Calculated properties

Within HSE, a neutral Zr vacancy (V_Zr) in CoScSi₂Zr (space group #12) (pure-element reservoirs, 30-atom supercell) (remark: doubtful: it includes the strain energy of another functional's geometry) is found to have a formation energy of 4.38 eV. Within GGA-PBEsol, a Cd substitutional on Zn (Cd_Zn) in Mn₂Te₄Zn (space group #141) (substituted fraction x = 1/4) is found to have a substitution energy of 0.20 eV. Within r²SCAN+rVV10, the CrHf₂N₄Ti(100) surface (space group #119) (10.9 Å thick film) (remark: doubtful: it includes the strain energy of another functional's geometry) is found to have a surface energy of 1.66 J/m2. The (100) surface of Rb2CrCl4 (space group I4/mmm) (7.4 Å film) was studied in SevenNet-0 (machine-learned potential), where its surface energy equals 0.20 J/m2.